First-principles data

| crystal | space group | case | theory | remark | E_surf [J m-2] |
|---|---|---|---|---|---|
| CaAl2Te4 | P4/nbm | (100) facet, 4.0 Å thick film | PET-OMat-S (machine-learned potential) | - | 0.1 |
| Mg3Bi2 | R-3c | (0001) facet, 17.2 Å thick film | PBEsol | - | 0.4 |
| Hf3Ru2Pd | P4/mmm | (110) surface, 9.0 Å film | r²SCAN | - | 2.0 |
| PbCd2STe2 | P3m1 | (11-20) facet, 11.7 Å thick film | r2SCAN+SOC | doubtful: it includes the strain energy of another functional's geometry | 0.2 |
| RhBi2 | P21/c | (001) surface, 6.2 Å film | r²SCAN | - | 0.3 |
| V3Mo3Al | P-1 | (001) facet, 11.4 Å thick film | MACE-MPA-0 (machine-learned potential) | - | 2.4 |
| MgNb2Ir3 | P4/mmm | (101) facet, 11.3 Å thick film | HSE06 | doubtful: it includes the strain energy of another functional's geometry | 2.4 |
| PdAu2Zn2 | R-3m | (10-11) facet, 10.8 Å thick film | r2SCAN+SOC | doubtful: it includes the strain energy of another functional's geometry | 1.3 |
| CaY4Pt5 | P4/mmm | (101) facet, 10.2 Å thick film | HSE06 | doubtful: it includes the strain energy of another functional's geometry | 1.5 |
| Y3Te2Se | I4/mmm | (110) facet, 8.9 Å thick film | GAM | doubtful: it includes the strain energy of another functional's geometry | 0.2 |
| ZrAgZn2 | Fm-3m | (110) facet, 9.0 Å thick film | HSE06 | doubtful: it includes the strain energy of another functional's geometry | 1.3 |
| Sr2PtZn | P21/m | (100) facet, 11.5 Å thick film | MACE-MPA-0 (machine-learned potential) | - | 0.4 |
| Ag5SnSe6 | C2/m | (010) surface, 17.3 Å film | HSE06 | doubtful: it includes the strain energy of another functional's geometry | 0.4 |
| MgZn2Se2Te | Cm | (010) facet, 4.2 Å thick film | HSE06 | - | 0.3 |
| CaAg2Sn | Pmmn | (001) facet, 10.6 Å thick film | PBEsol | - | 0.7 |
| Cd6S2Se3Te | P31m | (10-10) facet, 6.4 Å thick film | MACE-MPA-0 (machine-learned potential) | - | 0.3 |
| CaRhIrSn2 | P4/nmm | (100) facet, 8.8 Å thick film | r2SCAN+rVV10 | doubtful: it includes the strain energy of another functional's geometry | 1.3 |
| SrMg2H6 | P-31m | (11-20) facet, 10.2 Å thick film | LAK | doubtful: it includes the strain energy of another functional's geometry | 0.5 |
| ZrTa2WC4 | I-4m2 | (100) facet, 8.9 Å thick film | PET-MAD-S 1.6 (machine-learned potential) | - | 1.3 |
| LaPdIn2 | Cmcm | (001) facet, 14.9 Å thick film | PBEsol | - | 1.1 |
| Al2AsSb | Pmc21 | (010) facet, 14.4 Å thick film | optB88-vdW | - | 0.7 |
| La2NiGa6 | Fm-3m | (111) surface, 5.1 Å film | r2SCAN+rVV10 | - | 1.3 |
| Ti5Fe4Rh | P4/mmm | (110) facet, 6.2 Å thick film | r²SCAN | doubtful | 2.3 |
| CuGaSTe | Cc | (010) facet, 8.0 Å thick film | HSE06 | - | 0.3 |
| Sr2HfPbO6 | P21/c | (010) facet, 5.9 Å thick film | r²SCAN | - | 1.1 |
| Sc4IrNi2 | R-3m | (0001) facet, 14.4 Å thick film | r²SCAN | - | 1.0 |
| Sr3YZn4 | P4/mmm | (110) facet, 10.6 Å thick film | PBEsol | - | 0.7 |
| CaGa4 | I4/mmm | (100) facet, 8.6 Å thick film | PBEsol | - | 0.8 |
| WRu2Si | P4/mmm | (110) facet, 6.0 Å thick film | MACE-MPA-0 (machine-learned potential) | - | 2.6 |
| Ca2Cu2AsSb | P-6m2 | (11-20) surface, 4.3 Å film | r²SCAN | - | 0.9 |
| Cs2CaI4 | I4/mmm | (100) facet, 15.1 Å thick film | optPBE-vdW | doubtful: it includes the strain energy of another functional's geometry | 0.2 |
| Au3In5Sn | Imm2 | (010) facet, 13.9 Å thick film | r2SCAN+SOC | doubtful: it includes the strain energy of another functional's geometry | 0.7 |